First-principles data

* 1T-VTe₂ (space group P3̄m1), 2D sheet, 1L nanosheet: LDA DOS within ~0.2 eV of EF 0.864 states/eV per atom, spin polarisation in the vicinity of the Fermi level -12.73 %, largest single-site spin moment (m_max) 0.250 μ_B
* RuCuAl2 (space group Amm2), neutral Cu-on-Al antisite (next to 6 Cu and 2 Ru), 24-atom cell: PBEsol average outward displacement of the defect's nearest neighbors -0.008 Å, largest atomic shift in the host crystal 0.069 Å
* ordered InGa₀.₅Al₀.₅O₃ (space group P6̄m2), neutral aluminum antisite on the indium site, 30-atom supercell: PBEsol average outward displacement of the defect's nearest neighbors -0.190 Å, largest atomic shift in the host crystal 0.192 Å
* AuCuSn₂ (space group Pnnm), (010) surface plane, 14.6 Å thick: PBEsol workfunction 4.37 eV
* BaCoNiAs₂ (space group I4̄m2), (100) surface plane, 4.0 Å thick: PBE average nearest-neighbor distance ⟨dNN⟩ 2.459 Å, slab thickness d between the centres of the outermost atoms 3.165 Å, closest atom–atom distance 2.265 Å
* BaSn (space group Cmcm), (001) surface plane, 9.5 Å thick: PBEsol workfunction 3.00 eV
* ordered Mg₀.₇₅Zn₀.₂₅O (space group P6̄m2), neutral native zinc interstitial, 32-atom simulation cell, with respect to the elemental phases: MACE-MPA-0 (machine-learned potential) formation enthalpy 4.92 eV
* ordered TiGe₀.₅Si₁.₅ (space group C2): PBEsol DOS within ~0.4 eV of EF 0.360 states/eV per atom
* TiTa₂Co₉ (space group Cmmm): AM05 formation energy from the elements -0.29 eV/atom
* Ag2AlGaTe4 (space group I-4): PBEsol (remark: doubtful) static k value 12.8
* NaBi (space group P4/mmm), (110) surface, 12.0 Å film: PBEsol workfunction 3.54 eV
* ordered RuP₀.₅As₀.₅ (space group Pmn2₁), (010) surface plane, 11.2 Å thick: PW91 DOS within ~0.2 eV of EF 0.812 states/eV per atom
* Co₅Pd (space group R32): PBEsol DOS within ~0.4 eV of EF 0.945 states/eV per atom, spin polarisation in the vicinity of the Fermi level -60.80 %, largest single-site spin moment (m_max) 1.694 μ_B
* NaAlSi, film with its surfaces parallel to the (100) planes, roughly 8 Å in thickness, outermost Al sites occupied by Tl: PBEsol workfunction 3.70 eV
* PdNi (space group R3̄m), (112̄0) surface plane, 4.0 Å thick: MEAM (force field) surface energy γ 1.61 J m⁻²
* ordered Hf₀.₅Zr₀.₅SiO₄ (space group I4̄), neutral vacant silicon site (site 2 of 2), 60-atom supercell: r2SCAN total magnetization of the cell 4 μ_B, largest single-site spin moment (m_max) 0.722 μ_B
* HfTi2N3 (space group P-3m1), (10-10) surface, 10.7 Å film: PBE average nearest-neighbor distance ⟨dNN⟩ 2.060 Å, slab thickness d between the centres of the outermost atoms 9.484 Å, closest atom–atom distance 1.961 Å
* PdNiSeTe (space group P3m1), (112̄0) surface plane, 7.9 Å thick: LDA (remark: doubtful: it includes the strain energy of another functional's geometry) surface energy γ 0.67 J m⁻²
* polar orthorhombic ZrO₂, hafnium at the zirconium position, on 1 of 8 sublattice sites: LDA computed largest gap near EF 3.740 eV, computed E_LUMO − E_HOMO 3.740 eV [lab value: ZrO2 (phase not stated): band gap 5.8 eV (gate oxide)]
* α-cristobalite SiO₂, (001) surface plane, 8.8 Å thick: PBEsol average nearest-neighbor distance ⟨dNN⟩ 1.592 Å, slab thickness d between the centres of the outermost atoms 7.909 Å, closest atom–atom distance 1.524 Å
* RbBr, (001) film, about 10 Å thick, with K for the outermost Rb: vdW-DF-C09 CBM depth below vacuum 1.20 eV
* Nb₃CN₂ (space group P6̄m2), neutral vacant nitrogen site, 24-atom simulation cell, with respect to the elemental phases: rev-vdW-DF2 (remark: doubtful: it includes the strain energy of another functional's geometry) formation enthalpy 4.18 eV
* InN: r2SCAN cell length a 3.551 Å, unit-cell edge length c 5.727 Å, mass density 6.840 g/cc, average nearest-neighbor distance ⟨dNN⟩ 2.163 Å, In–neighbour distance averaged over the 4 closest atoms 2.166 Å [lab value: a = 3.533, c = 5.692 Å, density 6.88 g/cm³]
* AgCdIn (space group Fmmm), (110) surface plane, 9.3 Å thick: LDA (remark: doubtful) DOS within ~0.2 eV of EF 0.457 states/eV per atom